Formula & Symmetry & Case & Method & Remark & Result \\
\hline
amorphous La2Si2O7 & - & reaction Si-O + HF → Si-F + H-O of one molecule with one Si-O bond, at one 1.6 Å bond picked as typical, with the attacked Si bonded to 4 O, and the leaving O to 1 Si and 2 La at angles of 124° and 134° to the bond & PBE0-D3(BJ) on r2SCAN+rVV10 geometries & the same calculation in r2SCAN+rVV10 missed its lab check on reaction energies; a learned potential made the glass; other bonds change too; the search is unsure in glasses with a metal; the molecule splits at another bond first & reaction energy relative to the gas-phase molecule and the pristine glass (negative = exothermic) -0.23 eV \\
the reaction HCOOH* → HCO* + OH* on Ru(0001) precovered with 2.0 CH2CHCHCH2 per nm² & - & 1.02 nm² cell & harmonic transition-state theory on rev-vdW-DF2 & this method missed its lab check on clean surfaces' barriers & log10 k_f(200 °C) in s⁻¹ 9.1; log10 k_f(300 °C) in s⁻¹ 9.7; log10 k_f(400 °C) in s⁻¹ 10.1 \\
Ga2O3 in the amorphous state & - & O atom (neighbours Ga at 1.85 Å (which has 4 O), Ga at 1.94 Å (5 O), Ga at 2.05 Å (5 O); 2.5 Å from the defect) at an O vacancy (charge +2; the missing O was bonded to 3 Ga; nearest metals Ga at 2.2 Å, Ga at 2.5 Å, Ga at 2.5 Å, Ga at 3.0 Å and Ga at 3.6 Å), spectral broadening 1 eV, measured ZnO peak used as the energy calibration standard & r2SCAN with a full core hole & such values missed their lab check; a learned potential made the glass & O K-edge absorption onset at a cross section of 0.25 Mb 532.02 eV; normalized first moment of the O K-edge XAS spectrum over 528–548 eV 538.55 eV; photon energy of the 1st of 5 absorption maxima at the oxygen K edge 534.0 eV; E_peak (O K-edge XAS, 2nd of 5 peaks) 535.3 eV; O K-edge XAS peak energy E_peak (3rd of 5) 538.9 eV; O K-edge XAS peak position (4th of 5 peaks) 541.3 eV \\
Ga-site W with added H close to the a-SiO2/a-InGaZnO4 interface & - & depth in a-InGaZnO4 = 0.3 Å, relative to interface 1 & DFT-r2SCAN & one site in one model; the passivant doesn't stay bonded at the defect; includes a wider rearrangement of the stack; not checked against measurements & binding energy of H relative to a free H atom (positive if bound), charge state +1 before and after binding 2.26 eV \\
reaction Ni(dmap)* → Ni* + dmap* on Al/Ni-terminated NiAl(110) precovered with 5.3 Al(CH3) per nm² & - & 0.94 nm² cell, dmap: 1-dimethylamino-2-propoxide & r2SCAN+rVV10//rev-vdW-DF2 & this method puts whole depositions too far uphill; an adsorbed state may be short-lived & reaction energy at infinite separation of the adsorbed species -0.50 eV \\
amorphous In-Ga-Zn oxide (In:Ga:Zn = 10:1:1) & - & O atom (bonded to 3 In; 3.74 Å from the defect) at interstitial H (charge +1; as a hydroxyl; nearest metals Zn at 2.5 Å, In at 2.8 Å, In at 2.9 Å, In at 3.0 Å and In at 3.0 Å) & HSE06 on r2SCAN geometries & such values missed their lab check; a learned potential made the glass; the structure isn't a minimum in HSE06; includes a lasting rearrangement of the glass & ¹⁷O quadrupole coupling constant (C_Q) 5.98 MHz \\
Mo(110) with no preadsorbed species & - & loss peak (mostly the Si-H stretch of SiH bonded to four Mo) in the infrared difference spectrum (after less before, reacting groups only, field normal to the surface, 20 cm-1 line width) of the step SiH2* → SiH* + H* (earlier: SiH4 dissociates at its bond to H, then the fragment gives H to the face), cell covering 1.1 square nanometres & r2SCAN+rVV10 & not checked against measurements; the product may have lower forms & IR intensity loss per cell (equivalent single line of the same peak height) 33 km/mol \\
amorphous In-Zn oxide (In:Zn = 2:1) & - & O atom (bonded to 2 In and 2 Zn; 3.26 Å from the defect) at an O vacancy (charge +2; the missing O was bonded to 1 In and 3 Zn; nearest metals Zn at 1.9 Å, Zn at 2.3 Å, Zn at 2.4 Å, In at 2.5 Å and In at 3.3 Å) & LAK on r2SCAN geometries & such values missed their lab check; a learned potential made the glass & ¹⁷O quadrupole coupling constant (C_Q) 1.74 MHz \\
α-quartz silicon dioxide & P3221, trigonal & nearest-neighbor Al_Si–Sn_Si pair, q = 0, S = 1/2, approximately C1 symmetry & r2SCAN on HSE06 geometries & HSE06, which gave the structure, may spread the hole too far & N↑ − N↓ summed over all Al atoms -0.01 electrons; N↑ − N↓ summed over all O atoms 1.02 electrons; N↑ − N↓ summed over all Si atoms 0.00 electrons; N↑ − N↓ summed over all Sn atoms -0.01 electrons \\
atomic N on the Si-terminated NiSi2(111) surface & - & the most weakly bound atom of an adsorbed layer of 5.9 N atoms/nm² (3 per cell), with the others left on the surface, most stable site & rev-vdW-DF2 & the layer reconstructs the surface, and other reconstructions may be lower & vibrational wavenumber of N in the frozen host (lowest of its three modes) 352 cm^-1; intermediate frequency among the three frozen-host vibrational modes of the nitrogen atom 464 cm^-1; highest of the three vibrational frequencies of N (host atoms fixed) 780 cm^-1 \\
wurtzite GaN & P63mc & Fe on Ga's site next to Zn on Ga's site, charge -1, spin 5/2, about Cs symmetry, nucleus: Ga with 4 N at 1.94 to 1.95 Å, 3.19 Å from the atom with the most spin & PBEsol on HSE06 geometries & - & e²qQ/h for ⁶⁹Ga -2.08 MHz; spin density integrated over the atom's Voronoi cell 0.012 electrons \\
bare (111)-oriented iridium surface & - & ordered monolayer of the alcohol C8H18O (R-OH → RO* + ½ H2, R = octyl), molecular coverage 4.49 nm⁻², 2 per periodic cell & optB88-vdW on rev-vdW-DF2 geometries & not checked against measurements; noisy by about 0.05 eV & Φ_bare 5.77 eV \\
an O vacancy near the interface of GeO2 on Ge(111) & - & 0.6 Å into the amorphous GeO2 from interface 1, at a site bonded to 2 Ge & HISS & one site in one model; one charge is only metastable; not converged with the cell's size; the same calculation in HSE06 missed its lab check & E(+2/+1) − E_V, with E_V of Ge -0.29 eV; E(+2/0) − E_V, with E_V of Ge -0.75 eV \\
AlTa2C & P63/mmc, hexagonal & point defect Pt_Ta & RPBE on r2SCAN geometries & not checked against measurements & Pt impurity formation energy, referenced to bulk Pt and bulk Ta 1.67 eV \\
IGZO (InGaZnO4) & P2/m, monoclinic & nearest-neighbor Li_Zn–Mg_Zn pair, Ga and Zn ordered in rows, charge 0, spin 1/2, about C1 symmetry, nucleus: Ga with 4 O at 1.84 to 1.88 Å, 2.65 Å from the atom with the most spin & PBEsol on HSE06 geometries & - & e²qQ/h for ⁶⁹Ga 10.9 MHz; spin density integrated over the atom's Voronoi cell -0.002 electrons \\
aluminum arsenide (AlAs) & F-43m, cubic & substitutional Cu on the Al site at the As-core 30° Shockley partial, Burgers vector 1/6⟨112⟩, line along ⟨110⟩, glide plane (111), core structure: glide set, with its core atoms paired along the line, one defect per 16.1 Å of line & DFT-r2SCAN & not checked against measurements & charge transition level ε(+1/0) in the bulk, relative to the VBM 0.06 eV; charge transition level ε(0/-1) in the bulk, relative to the VBM 0.41 eV; charge transition level ε(-1/-2) in the bulk, relative to the VBM 0.95 eV \\
surface reaction SiH3CH3* → SiH2CH3* + H* on the (110) face of CsCl-type RuSi with mixed Ru–Si termination and 2.1 preadsorbed C(CH2)3 per nm² & - & 0.97 nm² cell, tmm: trimethylenemethane & harmonic transition-state theory on optB88-vdW//rev-vdW-DF2 & the same calculation in rev-vdW-DF2 missed its lab check on clean surfaces' barriers & base-10 logarithm of the per-site reverse rate constant in s⁻¹ at 300 °C and unit coverages 8.2; log10 of the reactive sticking coefficient at 300 °C, neglecting site blocking by the layer 0.0 \\
SiF3(SiH2SiH3) + H2O2 → SiF3(OSiH2SiH3) + H2O (in water) & - & undissociated species, c = 1 mol/L, pure H2O as implicit solvent only & r2SCAN-D4/SMD//B3LYP-D4 & checked against only a few measurements & Δ_rG(25 °C) -517.0 kJ/mol \\
O vacancy with one H inside, in amorphous InZnO (cation ratio In:Zn = 1:5) & - & q = -1, H bound to 3 Zn at 1.76/1.78/2.12 Å, closest H···O contact 2.55 Å & DFT-r2SCAN & a learned potential made the glass; this method's wavenumbers just missed their lab check & top harmonic frequency among the H vibrations 1205 cm^-1; Bader atomic charge of H -0.48 e \\
gaseous TaCl2(OH) & - & name: dichloro(hydroxo)tantalum & binary-encounter-Bethe (BEB) theory on G0W0 levels//ωB97X-D3(BJ) & not checked against measurements; a ground state's spin is unsure; spin-contaminated & 8 eV total electron ionisation (EI) cross-section 0.298 Å²; 10 eV total electron ionisation (EI) cross-section 0.924 Å²; 12 eV total electron ionisation (EI) cross-section 1.45 Å²; 15 eV total electron ionisation (EI) cross-section 3.31 Å²; 20 eV total electron ionisation (EI) cross-section 6.64 Å²; 30 eV total electron ionisation (EI) cross-section 10.8 Å² \\
wurtzite aluminum nitride & - & nearest-neighbor O_N–S_N pair, charge +1, spin 1/2, about C1 symmetry, nucleus: S with 4 Al at 2.21 to 2.28 Å, part of the defect, 2.28 Å from the atom with the most spin & PBEsol on HSE06 geometries & this charge is never the stable one; the isotropic part lacks core polarization & isotropic ³³S hyperfine constant 0.04 MHz; anisotropic ³³S hyperfine parameter b (A∥ = a + 2b) 0.05 MHz \\
amorphous mixed oxide of indium, gallium and zinc in the atomic proportions 3:2:1 & - & O atom (neighbours Ga at 1.88 Å (which has 4 O), Ga at 1.95 Å (3 O), Zn at 2.01 Å (5 O), In at 2.32 Å (5 O); 2.52 Å from the defect) at an O vacancy (charge 0; the missing O was bonded to 2 In, 1 Ga and 1 Zn; nearest metals Zn at 1.5 Å, Ga at 1.7 Å, In at 2.2 Å, In at 2.7 Å and In at 3.2 Å) & r2SCAN with half a core hole & such values missed their lab check; a learned potential made the glass & O K-edge absorption onset shift relative to the same atom without the defect -0.98 eV; change in oxygen K-edge X-ray absorption centroid energy from that of the same atom without the defect -0.42 eV \\
6-atom Sb cluster on clean Ge(100), p(2×2) asymmetric-dimer reconstruction & - & lowest-energy geometry found, no chemical reaction with the support & rev-vdW-DF2 & the same calculation in r2SCAN+rVV10 missed its lab check & average binding energy per atom of the supported cluster, free-atom reference (positive = bound) 3.23 eV; fragmentation energy, N → 4 + 2 atoms, both fragments adsorbed 0.17 eV; fragmentation energy, N → 3 + 3 atoms, both fragments adsorbed 1.20 eV \\
V_Mo near the a-HfO2/1L-MoS2 interface & - & monolayer MoS2 side of interface 2, 3.1 Å in, site with 6 S neighbours & HISS & one site in one model; the carrier is trapped on other atoms nearby; not converged with the cell's size; the same calculation in HSE06 missed its lab check & (+1/-1) charge transition level above the VBM of monolayer MoS2 1.14 eV; (-1/-2) charge transition level above the VBM of monolayer MoS2 1.54 eV \\